Computed values

## Mg3Ir2RhGa3 (space group P-62m, no. 189)
PBEsol+DMFT results
largest lasting moment of a d shell in the paramagnet: 0.040 μB
largest instantaneous moment of a d shell: 1.104 μB
mass enhancement of the quasiparticles: 1.015

## Ta2O5 (space group Cmmm, no. 65), substitutional In on the Ta site (InTa), 1 in 12
PBEsol results
calculated widest gap near the Fermi level: 2.439 eV
calculated gap between filled and empty levels: 0.000 eV
expt.: undoped Ta2O5 (phase not stated): band gap 4.0 eV (approximate)

## Ti8PdNi3 (space group P4/mmm, no. 123), neutral Pd-on-Ti antisite (PdTi) (site 2 of 4), 48-atom cell
r2SCAN results
density of states within about 0.4 eV of the Fermi level: 0.828 states/eV per atom
spin polarisation near the Fermi level: 0.44 %
net spin moment of the cell: 3.413 μB
largest spin moment on one atom: 0.437 μB

## La4Pt (space group I4/m), Zn substituting for Pt, 1 in 5
SOGGA results
density of states within about 0.4 eV of the Fermi level: 1.243 states/eV per atom

## Hf3ZrO8 (space group Pm), neutral Zr-on-Hf antisite (site 3 of 3), 48-atom cell
r2SCAN results
mean outward shift of the defect site's first shell of neighbours: 0.007 Å
largest shift of a host atom: 0.018 Å

## Ba4Ti3SnS12 (space group I4mm)
PBEsol results
volume: 22.5 Å³ per atom

## HfZnGa6 (space group P4/mmm, no. 123), neutral Ga-on-Hf antisite (GaHf), 32-atom cell
SG4 results
density of states within about 0.4 eV of the Fermi level: 0.390 states/eV per atom

## MnCl2Br2 (space group P-1, no. 2), substitutional Nb on the Mn site (NbMn), 1 in 6
LDA results
net spin moment of the cell: 16 μB
largest spin moment on one atom: 3.492 μB

## SrSnP2O8 (space group P-3, no. 147), neutral vacancy on the O sublattice (VO) (2-fold site), 36-atom cell, from the pure elements
r2SCAN results
defect formation energy: 4.07 eV

## CoPtNi3Al3 (space group Pm, no. 6), neutral C interstitial defect (C_{i}), 24-atom cell
MS0 results
density of states within about 0.4 eV of the Fermi level: 0.485 states/eV per atom

## TaCuGa2 (space group P4/mmm, no. 123), substitutional Mo on the Ta site (MoTa), 1 in 8
HSE06 results
substitution energy: 0.69 eV

## C40 CrSi2, (0001) face, 10.5 Å film
r2SCAN results
mean distance to the nearest neighbour: 2.396 Å
distance between the film's outermost nuclei: 8.510 Å
shortest distance between two atoms: 2.332 Å

## huanzalaite (MgWO4), substitutional Sc on the W site (ScW), 1 in 4
vdW-DF-cx results
remark: doubtful: it includes the strain energy of another functional's geometry
substitution energy: 3.76 eV

## Mn2VCo4Ga (space group Amm2)
PBEsol results
remark: doubtful: it relaxed to a cell whose proportions differ from the given one's by over 8%
energy of formation: -0.17 eV per atom

## Ti2VC3 (space group I4/mmm)
PET-OMat-S (machine-learned potential) results
energy of formation: -0.74 eV per atom

## V3O7 (space group Pmmn), neutral O vacancy (site 1 of 3), 40-atom cell
vdW-DF results
net spin moment of the cell: 6 μB
largest spin moment on one atom: 1.353 μB

## MgZnGa2Al2O8 (space group Imm2, no. 44)
HSE06 results
remark: doubtful: it includes the strain energy of another functional's geometry
energy of mixing from MgGaAlO4 and ZnGaAlO4 in the Imma structure: -1.270 meV/atom

## PtNi7Ge5Si3 (space group Pm, no. 6), substitutional Cu on the Ni site (CuNi) (site 2 of 7), 1 in 14
r2SCAN results
density of states within about 0.4 eV of the Fermi level: 0.306 states/eV per atom

## SC16 GaAs, substitutional Sn on the Ga site (SnGa), 1 in 32
LDA results
remark: doubtful: it includes the strain energy of another functional's geometry
substitution energy: 0.66 eV

## Co2AgAl3 (space group P4/mmm, no. 123)
HISS results
density of states within about 0.4 eV of the Fermi level: 0.210 states/eV per atom

## HfSc8Ge3N3 (space group Cm, no. 8), far pair
HSE06 results
density of states within about 0.4 eV of the Fermi level: 0.438 states/eV per atom

## W3B2 (space group P4/mbm, no. 127), (101) face, 7.0 Å film
r2SCAN results
mean distance to the nearest neighbour: 2.131 Å
distance between the film's outermost nuclei: 6.157 Å
shortest distance between two atoms: 1.810 Å

## MoIr2 (space group I41/amd, no. 141), (001) face, 5.8 Å film
HLE17 results
work function: 5.33 eV

## Pt3Cu7 (space group P-1, no. 2), neutral vacancy on the Cu sublattice (VCu) (site 4 of 4), 30-atom cell
HSE06 results
density of states within about 0.4 eV of the Fermi level: 0.281 states/eV per atom

## In6P2As3Sb (space group P3m1), neutral In vacancy (site 4 of 6), 36-atom cell
PBEsol results
density of states within about 0.4 eV of the Fermi level: 0.422 states/eV per atom

## ScPt6Al (space group P4/mmm, no. 123), neutral Pt-on-Al antisite (PtAl), 32-atom cell
r2SCAN results
density of states within about 0.4 eV of the Fermi level: 0.712 states/eV per atom

## SrYF5 (space group C2/c, no. 15), substitutional H on the F site (HF) (2-fold site), 1 in 20
HSE06 results
lattice constant a: 4.283 Å
lattice constant b: 15.72 Å
lattice constant c: 5.732 Å
mean distance from the doped site to its 2 nearest neighbours: 2.251 Å
change in volume per atom: -0.194 %

## Ta2Co (space group I4/mcm, no. 140), substitutional Nb on the Ta site (NbTa), 1 in 16
r2SCAN results
density of states within about 0.4 eV of the Fermi level: 0.874 states/eV per atom

## LaFe3B4O12 (space group R32), neutral O vacancy (site 2 of 3), 40-atom cell, from the pure elements
PBEsol results
remark: not the ground state
defect formation energy: 3.62 eV

## AA-stacked graphite (C), substitutional N dopant (NC), 1 in 36
HSE06 results
calculated gap between filled and empty levels: 0.000 eV

## BaCaBiBr (space group R-3m), neutral Ca vacancy, 32-atom cell, from the pure elements
PET-OMat-S (machine-learned potential) results
defect formation energy: 3.21 eV

## Sr2LaTe3 (space group P-3m1, no. 164)
PBEsol results
density of states within about 0.2 eV of the Fermi level: 0.348 states/eV per atom
shear modulus (Hill average): 24.01 GPa
Young's modulus (Hill average): 60.75 GPa
elastic constant C11: 73.75 GPa
elastic constant C12: 21.82 GPa
elastic constant C13: 33.35 GPa